Calculated properties

We ran r2SCAN+U with independent particles and r2SCAN+U's gap, at long wavelengths on SnWO4 (Pnna) and found that its independent-particle birefringence Δn in the long-wavelength limit is 0.239 and its long-wavelength refractive index (IPA) is 2.59.

We ran r2SCAN+D4 with independent particles and HSE06's gap, at long wavelengths on Ge₁₉S₂₂ (Amm2, no. 38) and found that its independent-particle birefringence Δn in the long-wavelength limit is 0.440 and its long-wavelength refractive index (IPA) is 2.67.

When ZnGa₄Se₅ (Cmcm, no. 63) is calculated with r2SCAN with independent particles and HSE06's gap, at long wavelengths, the independent-particle birefringence Δn in the long-wavelength limit is 0.019 and the long-wavelength refractive index (IPA) is 2.66.

When ZnSn₂O₃ (Cmc2₁, no. 36) is calculated with r2SCAN with independent particles and HSE06's gap, at long wavelengths, the independent-particle birefringence Δn in the long-wavelength limit is 0.018 and the long-wavelength refractive index (IPA) is 2.21.

When MgP₄Te (P2₁, no. 4) is calculated with r2SCAN+rVV10 with independent particles and HSE06's gap, at long wavelengths, the independent-particle birefringence Δn in the long-wavelength limit is 0.573 and the long-wavelength refractive index (IPA) is 2.93.

We ran r2SCAN+U with independent particles and r2SCAN+U's gap, at long wavelengths on Cr₃Rh₂O₁₂ (P2₁/c, no. 14) and found that its independent-particle birefringence Δn in the long-wavelength limit is 0.117 and its long-wavelength refractive index (IPA) is 3.15.

We ran r2SCAN+rVV10 with independent particles and HSE06's gap, at long wavelengths on Ba4SrSn5O15 (P4/mmm) and found that its independent-particle birefringence Δn in the long-wavelength limit is 0.000 and its long-wavelength refractive index (IPA) is 1.98.

We ran r2SCAN with independent particles and HSE06's gap, at long wavelengths on La3AlTiTe7 (P63) and found that its independent-particle birefringence Δn in the long-wavelength limit is 0.342 and its long-wavelength refractive index (IPA) is 2.99.